Calculated properties

We ran r2SCAN+rVV10 + spin-orbit coupling on Sn-site Ga in free-standing 1T-SnS<sub>2</sub> single layer (remark: the same atoms are lower as another defect; such values missed their lab check) and found that its transition level ε(2+/+) measured from the VBM is -0.91 eV, its transition level ε(2+/+) measured down from the CBM is 2.86 eV and its (+2/+1) transition level referenced to vacuum is -8.02 eV.
We ran HISS on a vacancy of Hf in monoclinic HfO2 [P21/c] (net spin 1 μB at charge -3 and 0 μB at charge -4) (remark: one charge is never the lowest (negative U); this method missed its lab check) and found that its transition level ε(3-/4-) measured from the VBM is 2.52 eV and its transition level ε(3-/4-) measured down from the CBM is 4.05 eV.